With HSE06, we obtain for the (100) surface of Ag3CuIn in Pnma (10.5 Å film) a DOS within ~0.2 eV of EF of 0.262 states/eV per atom. With LDA (VWN), we obtain for the (101) surface plane of Pd₄Te in P4̄2₁c, #114 (7.9 Å film) a DOS within ~0.2 eV of EF of 0.789 states/eV per atom. With r²SCAN, we obtain for the (11-20) surface of Nb2CN in P63/mmc (4.7 Å film) a DOS within ~0.2 eV of EF of 0.508 states/eV per atom. Calculations on the (100) surface of Au6Ag2Zn3 in C2/m (13.9 Å film) with r²SCAN yield a DOS within ~0.2 eV of EF of 0.299 states/eV per atom. Calculations on a (110) film of MgY2Ag (about 10 Å thick, with Au for the outermost Ag) with PBEsol yield a DOS within ~0.2 eV of EF of 1.060 states/eV per atom. With PBEsol, we obtain for the (110) surface plane of WCo₅Al₄ in P4/mmm, #123 (5.9 Å film) a DOS within ~0.2 eV of EF of 0.874 states/eV per atom. Calculations on the (112̄0) surface plane of BaIr in R3̄m, #166 (4.4 Å film) with LDA yield a DOS within ~0.2 eV of EF of 0.578 states/eV per atom and a largest on-site spin moment of 0.000 μ_B. Calculations on a (100) film of ScGeTe (about 10 Å thick (on the ordered crystal's own axes)) with BLYP (remark: doubtful) yield a DOS within ~0.2 eV of EF of 0.544 states/eV per atom. With r2SCAN+D3(BJ)+SOC, we obtain for the (112̄0) surface plane of LaYPS in R3m, #160 (10.1 Å film) a DOS within ~0.2 eV of EF of 0.383 states/eV per atom. Calculations on Hf₅C₄N in Immm, #71 with r2SCAN+SOC yield a DOS within ~0.2 eV of EF of 0.134 states/eV per atom. With HSE06, we obtain for the (001) surface plane of Sc₂Ta₃C₄ in C2/m, #12 (20.6 Å film) a DOS within ~0.2 eV of EF of 0.243 states/eV per atom. Calculations on the (101) surface plane of Sc₄HfCu₅ in P4/mmm, #123 (9.4 Å film) with PBEsol yield a DOS within ~0.2 eV of EF of 1.072 states/eV per atom.